DFT results

According to PBEsol, the point defect Te_P in trigonal ordered Ba0.5Sr0.5AgP (P-3m1, trigonal) (1 out of 8) has a substitution energy of 0.01 eV.
According to HSE06, the point defect Se_N (site 4 of 6) in triclinic MoN3Sr (P1, triclinic) (1 out of 18) (remark: doubtful: it includes the strain energy of another functional's geometry) has a substitution energy of 0.86 eV.
According to SOGGA, the point defect Ag_Au in orthorhombic AuCu4Sn3 (Pmm2, orthorhombic) (1 out of 4) (remark: doubtful: it includes the strain energy of another functional's geometry) has a substitution energy of 0.34 eV.
At the LDA level, Pd substituting for Pt (site 1 of 2) in Ti6Pt7Al16 (Fm-3m) (1 in 7) shows a substitution energy of 0.66 eV.
At the MACE-MPA-0 (machine-learned potential) level, V substituting for Zr in Zr2PtGa2 (P4/mbm) (1 in 12) shows a substitution energy of 1.40 eV.
According to PBEsol, the point defect Nb_Zn in TeZn (1 out of 16) has a substitution energy of 3.00 eV.
At the r2SCAN+SOC level, Zn substituting for In (site 1 of 3) in YSc2In3N6 (Pmm2) (1 in 6) shows a substitution energy of 1.33 eV.
At the HSE06 level, the point defect Ta_Zr in hexagonal ordered Hf0.5Zr0.5N (P-6m2, hexagonal) (1 out of 9) shows a substitution energy of 1.43 eV.